Calculated properties

Within DFT (PBEsol), neutral V_Zr (site 1 of 2) in tetragonal InPd12Zr3 in No. 123 (32-atom simulation cell) is found to have a density of states within about 0.4 eV of the Fermi level of 0.595 states/eV per atom.
Within hybrid DFT (HSE06), Te_S (site 1 of 3) in orthorhombic Ag3AsS4 in No. 31 (sublattice concentration 1/16) is found to have a lattice constant a of 7.954 Å, a lattice constant b of 7.070 Å, a lattice constant c of 6.698 Å, a mean distance from the doped site to its 4 nearest neighbours of 2.709 Å and a change in volume per atom of 2.092 %.
Within DFT (r2SCAN), cubic CrLa3O in No. 221 is found to have an elastic constant C44 of 21.32 GPa, a largest spin moment on one atom of 4.049 μB, a Poisson's ratio (Hill average) of 0.330, a longitudinal speed of sound in a polycrystal of 3.838 km/s, a transverse speed of sound in a polycrystal of 1.935 km/s and an elastic Debye temperature of 218.0 K.
monoclinic Pd4Ba8Te3S in No. 12 was studied in PET-OMAD-S+D3(BJ) (machine-learned potential), where its shear modulus (Hill average) equals 16.82 GPa, its Young's modulus (Hill average) equals 43.46 GPa, its highest zone-centre vibration of the computed cell equals 150.5 cm⁻¹, its energy of mixing from Ba2PdS and Ba2PdTe in the Imma structure equals 27.49 meV/atom, its Poisson's ratio (Hill average) equals 0.292 and its longitudinal speed of sound in a polycrystal equals 3.149 km/s.
Within DFT (r2SCAN), a (110)-oriented B1 InAs surface (8.0 Å slab) is found to have a surface energy of 0.55 J/m². As measured, InAs (F-43m) has a surface energy of 0.43 J/m² (single crystal, (110) face, indentation).
Within DFT (PBEsol), a (010)-oriented monoclinic In4Ba3Ge2 surface in No. 12 (7.1 Å slab) is found to have a mean distance to the nearest neighbour of 2.934 Å, a distance between the film's outermost nuclei of 5.291 Å and a shortest distance between two atoms of 2.674 Å.
Within r2SCAN+SOC, UAgCu4 in F-43m (remark: not the ground state) is found to have a density of states within about 0.4 eV of the Fermi level of 0.709 states/eV per atom, a largest spin moment on one atom of 2.080 μB and a largest orbital moment on one atom, in size of 1.242 μB.
Within EAM (force field), a (10-10)-oriented trigonal AgCo2 surface in No. 164 (6.8 Å slab) is found to have a surface energy of 1.29 J/m².